First-principles data

InN (P63mc), Ca on In's site at the I1 stacking fault on (0001), charge -1
functional: HSE06 on r2SCAN geometries
remark: not checked against measurements
segregation energy (on the site nearest the fault plane, negative if bound, from the side of the polar fault on which the guest's energy is lower): 0.070 eV
segregation energy (on the lowest site near the fault, negative if bound, from the side of the polar fault on which the guest's energy is lower): -0.004 eV

Cu (Fm-3m), Ca on Cu's site at the coherent twin boundary on (111)
functional: RPBE on r2SCAN geometries
remark: not checked against measurements
segregation energy (on the site nearest the fault plane, negative if bound): -0.037 eV

AlSb (F4̄3m), Sn_Sb at the (111) intrinsic stacking fault, net charge -1 e
functional: HSE06 on r2SCAN geometries (VASP)
remark: not checked against measurements; uncertain by about 0.005 eV from the potential step across the fault
segregation energy (on the site nearest the fault plane, negative if bound, from the side of the polar fault on which the guest's energy is lower): 0.005 eV
segregation energy (on the lowest site near the fault, negative if bound, from the side of the polar fault on which the guest's energy is lower): 0.001 eV

GaN (F4̄3m), As_N at the (111) intrinsic stacking fault, net charge 0 e
functional: r2SCAN meta-GGA
remark: not checked against measurements
segregation energy (on the site nearest the fault plane, negative if bound): 0.095 eV
segregation energy (on the lowest site near the fault, negative if bound): -0.011 eV
change in the fault energy per 1% of sites (estimated for a dilute random solution): 2.5 mJ/m²

Al₃Sc (Pm3̄m), Mo_Al at the (111) APB, rigid-body shift (1/2)[11̄0]
functional: PBEsol on rescaled r2SCAN geometries (VASP)
remark: not checked against measurements
segregation energy (on the site nearest the fault plane, negative if bound): -0.031 eV
segregation energy (on the lowest site near the fault, negative if bound): -0.933 eV

Au (Fm3̄m), Nb_Au at the (111) intrinsic stacking fault
functional: RPBE on r2SCAN geometries
remark: not checked against measurements
segregation energy (on the site nearest the fault plane, negative if bound): 0.079 eV
segregation energy (on the lowest site near the fault, negative if bound): 0.012 eV

InAs (F4̄3m), interstitial sodium atom at a (110)-oriented antiphase boundary, laterally displaced from the ideal structure, net charge +1 e (e > 0)
functional: PBEsol on r2SCAN geometries
remark: not checked against measurements
segregation energy (on the lowest site in the fault, negative if bound): 0.053 eV
segregation energy (on the lowest site near the fault, negative if bound): -0.019 eV

RuAl (Pm3̄m), Ga_Al at the (110) APB, 1/2[11̄1] shift, after a sideways translation away from the ideal geometry
functional: PBEsol on r2SCAN geometries
remark: not checked against measurements
segregation energy (on the site nearest the fault plane, negative if bound): -0.061 eV

SiC (F-43m), Pb on Si's site at the antiphase boundary on (110), after sliding sideways from the ideal structure, charge 0
functional: PBEsol on r2SCAN geometries
remark: not checked against measurements; the reference site may not be converged
segregation energy (on the site nearest the fault plane, negative if bound): -0.329 eV
segregation energy (on the lowest site near the fault, negative if bound): -0.312 eV

GaAs (F4̄3m), tellurium at a substitutional arsenic site at the extrinsic stacking fault on the (111) plane, net charge +1 e
functional: PBEsol on rescaled r2SCAN geometries (VASP)
remark: not checked against measurements; uncertain by about 0.005 eV from the potential step across the fault
segregation energy (on the site nearest the fault plane, negative if bound, from the side of the polar fault on which the guest's energy is lower): -0.017 eV
segregation energy (on the lowest site near the fault, negative if bound, from the side of the polar fault on which the guest's energy is lower): -0.033 eV

ZnO (P63mc), Cd on Zn's site at the I1 stacking fault on (0001), charge 0
functional: HSE06 on r2SCAN geometries
remark: not checked against measurements
segregation energy (on the site nearest the fault plane, negative if bound): -0.025 eV

AlN (F-43m), Tl on Al's site at the intrinsic stacking fault on (111), charge 0
functional: r2SCAN (VASP)
remark: not checked against measurements
segregation energy (on the site nearest the fault plane, negative if bound): 0.268 eV
segregation energy (on the lowest site near the fault, negative if bound): -0.003 eV
change in the fault energy per 1% of sites (of the Al sites, estimated for a dilute random solution): 6.8 mJ/m²

Re (P6₃/mmc), P substituting for Re at the I2 intrinsic stacking fault on (0001)
functional: r2SCAN meta-GGA
remark: not checked against measurements; the reference site may not be converged
segregation energy (on the site nearest the fault plane, negative if bound): 0.497 eV
segregation energy (on the lowest site near the fault, negative if bound): 0.074 eV

W (Im3̄m), W-site Zr at the energy barrier top for 1/2[11̄1] shear on (110)
functional: r2SCAN meta-GGA
remark: not checked against measurements
segregation energy (on the site nearest the fault plane, negative if bound): -0.362 eV
change in the fault energy per 1% of sites (estimated for a dilute random solution): -9.9 mJ/m²

Ru (P6₃/mmc), Ru-site Cu at the energy barrier top for 1/3[1̄21̄0] shear on (101̄0)
functional: PBEsol on r2SCAN geometries
remark: not checked against measurements; the reference site may not be converged
segregation energy (on the site nearest the fault plane, negative if bound): -0.258 eV
segregation energy (on the lowest site near the fault, negative if bound): -0.386 eV

Si-terminated IrSi(011) with one Si atom in the surface plane replaced by S, axis convention b < a < c
functional: BEEF-vdW on rescaled rev-vdW-DF2 geometries
remark: the same calculation in rev-vdW-DF2 missed its lab check on pure metals; reference state: a whole plane shifted sideways, so it may depend on the slab's size
segregation energy (from the like site 4.5 Å deep, negative if this site is favored): -1.68 eV